First-principles data

crystal; symmetry; theory; result
ZrTiPt; Amm2; r2SCAN; "mean Bader basin volume (Zr) 16.3 Å³; mean Bader basin volume (Ti) 13.9 Å³; mean Bader basin volume (Pt) 24.0 Å³"
La2ScAg; P4mm; r2SCAN; "mean Bader basin volume (La) 33.0 Å³; mean Bader basin volume (Sc) 18.0 Å³; mean Bader basin volume (Ag) 31.4 Å³"
Cu₃Co₃S₈; R3̄m; r2SCAN; "mean Bader basin volume (Cu) 12.1 Å³; mean Bader basin volume (Co) 9.0 Å³; mean Bader basin volume (S) 18.9 Å³"
C₈H₁₇N₃O₅; P2₁; r2SCAN+rVV10; "mean Bader basin volume (C) 7.2 Å³; mean Bader basin volume (H) 4.8 Å³; mean Bader basin volume (O) 17.7 Å³; mean Bader basin volume (N) 13.4 Å³"
Ti₆Co₅Rh; Immm; r2SCAN; "mean Bader basin volume (Ti) 9.9 Å³; mean Bader basin volume (Co) 16.7 Å³; mean Bader basin volume (Rh) 21.0 Å³"
Nb12AuGa3; Pmmm; r2SCAN; "mean Bader basin volume (Nb) 16.8 Å³; mean Bader basin volume (Au) 22.3 Å³; mean Bader basin volume (Ga) 17.7 Å³"
C17H16O2; P-1; r2SCAN+rVV10; "mean Bader basin volume (C) 10.3 Å³; mean Bader basin volume (H) 6.1 Å³; mean Bader basin volume (O) 17.5 Å³"
SrIr₂Zn₂B; P4/mmm; r2SCAN; "mean Bader basin volume (Sr) 17.8 Å³; mean Bader basin volume (Ir) 20.4 Å³; mean Bader basin volume (Zn) 16.3 Å³; mean Bader basin volume (B) 8.2 Å³"
Zr₃PN; Cmcm; r2SCAN; "mean Bader basin volume (Zr) 15.1 Å³; mean Bader basin volume (P) 22.4 Å³; mean Bader basin volume (N) 12.5 Å³"
Mg₂SnN; R3̄m; r2SCAN; "mean Bader basin volume (Mg) 5.7 Å³; mean Bader basin volume (Sn) 35.0 Å³; mean Bader basin volume (N) 20.9 Å³"
La₅Au₄Zn; P4/mmm; r2SCAN; "mean Bader basin volume (La) 23.3 Å³; mean Bader basin volume (Au) 31.1 Å³; mean Bader basin volume (Zn) 26.7 Å³"
CaZrRuO₆; P3̄1c; r2SCAN; "mean Bader basin volume (Ca) 12.2 Å³; mean Bader basin volume (Zr) 10.2 Å³; mean Bader basin volume (Ru) 9.3 Å³; mean Bader basin volume (O) 14.5 Å³"